First-principles data

- VAl3 (I4/mmm), (213) face, outer planes as cut: Al/Al/V/Al at depths of 0.0/0.4/0.7/1.1 Å, axes: 3.8 × 3.8 × 8.3 Å: rev-vdW-DF2 (remark: not checked against measurements) E_surf (at mid-range chemical potentials) 1.80 J m⁻², E_surf (Al-poor limit) 1.84 J m⁻², E_surf (Al-rich limit) 1.77 J m⁻²
- a free-standing (100) film of 6 cation layers cut from polar orthorhombic (Pca21) Hf0.5Zr0.5O2, polar axis c, Hf and Zr in alternate planes, with 1 × (O replaced by 2 F) on each face per 26 Å² cell: one-shot HSE06 on r2SCAN+rVV10 orbitals and geometries (remark: not checked against measurements) E_surf (mean of both faces, relative to the crystal and free HF and H2O at 0 K) -0.07 J m⁻², formation energy relative to bulk monoclinic P21/c and gas-phase HF and H2O at 0 K 47.6 meV per cation, polymorph energy of the bulk from which the slab was cut, measured from the monoclinic (P21/c) bulk 66.1 meV per cation, surface reaction energy for HF on the bare film, per O swapped for 2 F with H2O eliminated (negative if downhill) -2.422 eV, ionisation potential shift relative to the clean slab (measured from the bulk valence band maximum, averaged over the two faces) 0.33 eV
- a free-standing (10-10) film of 6 cation layers cut from wurtzite (P63mc) GaN, 2×1 cell, with 2 H2O taken up on each face per 33 Å² cell: one-shot HSE06 on r2SCAN+rVV10 orbitals and geometries (remark: the same calculation in r2SCAN+rVV10 missed its lab check) E_surf (mean of both faces, relative to the crystal and free H2O at 0 K) -0.48 J m⁻², reaction energy per H2O taken up by the bare film (negative if exothermic) -2.339 eV
- PtSi (Pnma), (010) face, axes: 5.7 × 3.6 × 6.0 Å: r2SCAN+rVV10//rev-vdW-DF2 (remark: not checked against measurements) E_surf 1.84 J m⁻²
- T-phase (P42/nmc) HfO2 (101) film with 4 layers of metal ions and vacuum on both sides, Miller indices referred to a 3.6 × 3.6 × 5.2 Å cell, clean surface: PBEsol on r2SCAN+rVV10 geometries (remark: not checked against measurements) E_surf (mean of both faces) 1.24 J m⁻², E − E(bulk monoclinic P21/c) 566.8 meV per cation, polymorph energy of the bulk from which the slab was cut, measured from the monoclinic (P21/c) bulk 134.8 meV per cation, absolute electrostatic potential energy difference between the vacuum regions on either side of the slab 0.00 eV
- ZrSi2 (Cmcm), (130) face, outer planes as cut: Zr/Si/Si/Zr at depths of 0.0/0.1/1.0/1.1 Å, axes: 3.7 × 14.8 × 3.7 Å: rev-vdW-DF2 (remark: not checked against measurements) E_surf (at mid-range chemical potentials) 2.03 J m⁻², E_surf (Si-poor limit) 2.00 J m⁻², E_surf (Si-rich limit) 2.05 J m⁻²
- a free-standing (110) film of 8 cation layers cut from monoclinic (P21/c) ZrO2, with 1 HCl taken up on each face per 39 Å² cell: r2SCAN+rVV10 (remark: not checked against measurements) E_surf (mean of both faces, relative to the crystal and free HCl at 0 K) 0.71 J m⁻², E_rel w.r.t. monoclinic P21/c bulk and HCl(g) at 0 K 212.8 meV per cation, reaction energy per HCl taken up by the bare film (negative if exothermic) -2.414 eV
- NiAl (Pm-3m), (201) face, Al-terminated (100) vicinal, no reconstruction, 2nd-lowest-energy step termination at mid-range μ in PBEsol, lowest CN = 6 (Al), Al step excess of +0.5 atoms per period over bulk and terrace contributions: r2SCAN+rVV10 on rescaled PBEsol geometries (remark: not checked against measurements) E_surf (chemical potentials midway between the pure elements' limits) 2.75 J m⁻²
- a free-standing (100) film of 2 cation layers cut from cubic (fluorite, Fm-3m) CeO2, bare: one-shot HSE06 on r2SCAN+rVV10 orbitals and geometries (remark: not checked against measurements; it may have no barrier to the lower form; only metastable) E_surf (mean of both faces) 1.67 J m⁻², energy relative to the bulk cubic (fluorite, Fm-3m) phase 1537.9 meV per cation
- free-standing (01-11) film of 3 cation layers cut from hexagonal (P-3m1) La2O3, Miller indices referred to a 3.9 × 3.9 × 6.1 Å cell, clean surface: one-shot HSE06 on r2SCAN+rVV10 orbitals and geometries (remark: not checked against measurements) E_surf (mean of both faces) 0.69 J m⁻², energy relative to the bulk hexagonal (P-3m1) phase 392.9 meV per cation
- 3-cation-layer free-standing (0001) slab of hexagonal wurtzite ZnO (P63mc), 2 by 2 cell, the positive face taking up 2 F⁻ and the negative face the same number of H⁺ for every 36 Å²: HSE06 on r2SCAN+rVV10 geometries (remark: not checked against measurements) E_surf (mean of both faces, relative to the crystal and free HF at 0 K) 0.27 J m⁻², energy with respect to bulk wurtzite (P63mc) and gas-phase HF at 0 K 101.3 meV per cation
- ZrAl3 (I4/mmm), (101) face, outer planes as cut: Zr/Al/Zr/Al at depths of 0.0/0.5/0.9/1.4 Å, axes: 4.0 × 4.0 × 17.3 Å: optB88-vdW//rev-vdW-DF2 (remark: not checked against measurements) E_surf (at mid-range chemical potentials) 2.24 J m⁻²
- 8-cation-layer free-standing (11-20) slab of hexagonal wurtzite AlN (P63mc), without adsorbed species: r2SCAN on r2SCAN+rVV10 geometries (remark: not checked against measurements) E_surf (mean of both faces) 2.54 J m⁻², relative energy (bulk P63mc wurtzite taken as zero) 529.6 meV per cation, absolute electrostatic potential energy difference between the vacuum regions on either side of the slab 0.01 eV
- a free-standing (100) film of 5 cation layers cut from rutile (P42/mnm) SnO2, bare: HSE06 on r2SCAN+rVV10 geometries (remark: not checked against measurements) E_surf (mean of both faces) 1.32 J m⁻², energy relative to bulk rutile (P42/mnm) 502.5 meV per cation, absolute electrostatic potential energy difference between the vacuum regions on either side of the slab 0.00 eV
- CuAl (C2/m), (201) face, outer planes as cut: Al/Al/AlCu/Cu3 at depths of 0.0/0.7/0.8/1.5 Å, axes: 12.1 × 4.1 × 6.9 Å: RPBE//rev-vdW-DF2 (remark: not checked against measurements) E_surf (at mid-range chemical potentials) 1.23 J m⁻²
- unsupported (10-10) slab of corundum-type α-Al2O3 (space group R-3c) containing 12 cation layers, reference cell for hkl: 4.8 × 4.8 × 13.0 Å, adsorbate loading per face: 9 H2O per 62 Å²: r2SCAN+rVV10 (remark: this method missed its lab check) E_surf (mean of both faces, relative to the crystal and free H2O at 0 K) -0.86 J m⁻², reaction energy per H2O taken up by the bare film (negative if exothermic) -1.502 eV
- Ni2Al3 (P-3m1), (01-12) surface, axes: 4.0 × 4.0 × 4.9 Å: RPBE//rev-vdW-DF2 (remark: not checked against measurements) E_surf 1.67 J m⁻²
- β-Ga2O3(001) slab in vacuum (6 cation layers, bulk space group C2/m), hkl for a 12.2 × 3.0 × 5.8 Å cell, ε_biax = -2%, bare: r2SCAN+rVV10 (remark: not checked against measurements) E_surf (mean of both faces, relative to the equally strained crystal) 2.00 J m⁻², energy relative to the bulk β (C2/m) phase without strain 393.4 meV per cation, energy of the equally strained crystal that it was cut from relative to the bulk β (C2/m) phase without strain 20.6 meV per cation, absolute electrostatic potential energy difference between the vacuum regions on either side of the slab 0.00 eV
- CoSi2 (Fm-3m), (210) face, outer planes as cut: Si2/Co/Si2/Co at depths of 0.0/0.6/1.2/1.8 Å: rev-vdW-DF2 (remark: not checked against measurements) E_surf (at mid-range chemical potentials) 1.95 J m⁻², E_surf (Si-poor limit) 1.99 J m⁻², E_surf (Si-rich limit) 1.91 J m⁻²
- RuAl (Pm-3m), (401) face, unreconstructed, vicinal to Al-ended (100), lowest-energy edge termination in PBEsol at midway chemical potentials, whose least coordinated atom is Al with 6 neighbours, with 0.5 more Al atoms per period than the crystal and its terraces would have: r2SCAN+rVV10 on rescaled PBEsol geometries (remark: not checked against measurements) E_surf (chemical potentials midway between the pure elements' limits) 1.94 J m⁻²
- substrate-free TiO2 film (tetragonal rutile, P42/mnm) with (110) orientation and 4 layers of cations, 2×1 cell, with 2 × (O replaced by 2 F) on each face per 38 Å² cell: r2SCAN on r2SCAN+rVV10 geometries (remark: not checked against measurements) E_surf (mean of both faces, relative to the crystal and free HF and H2O at 0 K) -0.53 J m⁻², surface reaction energy for HF on the bare film, per O swapped for 2 F with H2O eliminated (negative if downhill) -1.350 eV, absolute electrostatic potential energy difference between the vacuum regions on either side of the slab 0.00 eV
- 4-cation-layer free-standing (100) slab of α-PbO2-structured GeO2 (Pbcn), Miller indices referred to a 4.3 × 5.3 × 4.8 Å cell, clean surface: r2SCAN on r2SCAN+rVV10 geometries (remark: not checked against measurements) E_surf (mean of both faces) 1.81 J m⁻², energy relative to bulk rutile (P42/mnm) 827.5 meV per cation, ΔE_bulk of the parent crystal vs. rutile (P42/mnm) 108.8 meV per cation, absolute electrostatic potential energy difference between the vacuum regions on either side of the slab 0.00 eV